Simulation summary

crystal	symmetry	system	functional	remark	result
Y3PdCu2	P4/mmm	neutral Cu vacancy, 24-atom cell, from the pure elements	r2SCAN+SOC	doubtful: it includes the strain energy of another functional's geometry	formation energy E_f 1.01 eV
Ba2F2BrI	P4mm	Te substituting for Br, 1 in 4	HSE06	-	theoretical largest spacing between adjacent energy levels near the Fermi level 3.036 eV; theoretical energy gap between occupied and unoccupied states 1.312 eV; total spin magnetic moment of the cell 1 Bohr magnetons
YAuBi2	-	slab model of the (101) surface, thickness ≈ 8 Å, indexed as {112} in the underlying tetragonal cell	PBEsol	-	WF 4.18 eV
CoBr2 (cobalt bromide)	P-3m1	free-standing 2D crystal, 1-layer slab	r2SCAN+rVV10	-	cleavage energy Ecl 0.23 J/m2
TiRh3	Pm-3m	substitutional Cu on the Rh site, doped with 16.7% copper	PBEsol	-	D(E) averaged from about 0.4 eV below to about 0.4 eV above EF 0.832 states/eV per atom
ordered Cs1.5Rb0.5PdH2	Amm2	-	MACE-MPA-0 (machine-learned potential)	-	highest Gamma-point phonon wavenumber of the calculated cell 1660 cm⁻¹; energy of mixing ΔE_mix (reference states: Cs2PdH2 and Rb2PdH2, both in space group I4/mmm) 3.551 meV atom⁻¹
Sc4Ge2O(100) surface	I4/mmm	10.3 Å slab	HSE06	doubtful: it includes the strain energy of another functional's geometry	surface formation energy 1.24 J/m2
BaPdCuSi(11-20) surface	R3m	6.3 Å slab	MS1	doubtful: it includes the strain energy of another functional's geometry	surface formation energy 0.85 J/m2
PrPd2Si2	I4/mmm	-	PBEsol	not the ground state	largest on-site spin moment 1.942 Bohr magnetons
CaScAsO	Pmma	neutral antisite As on the Ca sublattice, relative to the pure elements, supercell of 32 atoms	HSE06	doubtful: it includes the strain energy of another functional's geometry	formation energy E_f 5.47 eV
BaCaZnTe3	Cmcm	neutral Te-site vacancy (5-fold site), relative to the pure elements, supercell of 36 atoms	AM05	doubtful: it includes the strain energy of another functional's geometry	formation energy E_f 2.45 eV
Mg2AgInS4	Cm	-	HSE06	-	theoretical largest spacing between adjacent energy levels near the Fermi level 1.736 eV; theoretical energy gap between occupied and unoccupied states 1.736 eV
As3Se4	R-3m	free-standing 2D crystal, 2-layer	r2SCAN+rVV10	doubtful	D(E) averaged from about 0.2 eV below to about 0.2 eV above EF 0.379 states/eV per atom
Na2PtS2(010) surface	Immm	6.6 Å slab	HSE06	doubtful: it includes the strain energy of another functional's geometry	surface formation energy 0.31 J/m2
Sb6S4Se2Te3	Cm	free-standing 2D crystal, 1-layer slab	HSE06+D3(BJ)	-	theoretical lowest direct bandgap 1.179 eV; harmonic average of the effective mass of holes over crystal directions 0.347 m0
MnIrCoAl(110) surface	F-43m	4.1 Å slab	PBEsol	-	D(E) averaged from about 0.2 eV below to about 0.2 eV above EF 1.230 states/eV per atom; largest on-site spin moment 2.874 Bohr magnetons
Pd4AuSn	C2/m	(110) surface, 3.6 Å film	HSE06	-	theoretical band gap 0.00 eV
NpCl3	P63/m	(0001) surface, 4.2 Å film	r2SCAN	-	EA 3.56 eV
Pd4Cd5	I4/mmm	-	MACE-MPA-0 (machine-learned potential)	-	single-crystal elastic constant C44 50.36 GPa; highest Gamma-point phonon wavenumber of the calculated cell 148.5 cm⁻¹; Hill-averaged Poisson ratio 0.357; longitudinal wave velocity of the polycrystalline aggregate 3.506 km/s; S-wave velocity of the polycrystalline material 1.654 km/s; Debye temperature from elastic wave velocities 210.9 K
δ-molybdenum mononitride	P6_3mc	substitutional Fe on the Mo site (site 1 of 2), 1/16 substitution	HSE06	-	D(E) averaged from about 0.4 eV below to about 0.4 eV above EF 0.249 states/eV per atom; spin polarisation in the vicinity of the Fermi level -6.33 %; total spin magnetic moment of the cell 1.188 Bohr magnetons; largest on-site spin moment 3.365 Bohr magnetons
ordered Na0.25Li0.75BeSb	I4mm	-	HSE06	-	energy of mixing ΔE_mix (reference states: NaBeSb and LiBeSb, both in space group P4/nmm) 15.43 meV atom⁻¹
chalcopyrite MgSnAs2	I-42d	-	HSE06	-	formation energy from the elements -0.41 eV/atom
BaSe2S	P-42_1m	-	HSE03	-	theoretical lowest direct bandgap 1.835 eV
Mg3Zn8Sn	P3m1	neutral H at an interstitial site, periodic cell with 36 atoms	PBEsol	-	D(E) averaged from about 0.4 eV below to about 0.4 eV above EF 0.281 states/eV per atom